First-principles data

compound & system & functional & remark & smallest-magnitude ¹¹⁹Sn A-tensor principal component [MHz] & intermediate-magnitude principal component of the tin-119 hyperfine interaction [MHz] & A(¹¹⁹Sn) principal value (largest in magnitude) [MHz] \\
\hline
rutile O$_{2}$Sn & $\mathrm{H_{i}}$-$\mathrm{In_{Sn}}$ complex, charge +1, spin 1/2, about C1 symmetry, nucleus: Sn with 6 O at 2.05 to 2.08 Å, 4.8 Å from the atom with the most spin & HSE06 hybrid DFT & the isotropic part lacks core polarization & 13.7 & 16.3 & 16.4 \\